Computed values

Formula, System, Functional, Remark, BE(Cu 2p3/2) relative to the Fermi edge with single-line experimental calibration [eV], Cu 2p3/2 core-level shift with respect to the substrate line [eV]
clean Cu(111) surface, "surface Cu atom (bonded to H and 9 Cu, and to Si of the adsorbate; 0.1 Å above the adsorbate-free surface's top heavy atom) beside reacted SiH3(OH) (split into H3OSi (on Cu) and H (on Cu)), coverage 1.14 per nm²", RPBE ΔSCF on r2SCAN+rVV10 geometries, "its lab check passed, but had no case like this; other products may be lower", 933.00, 0.19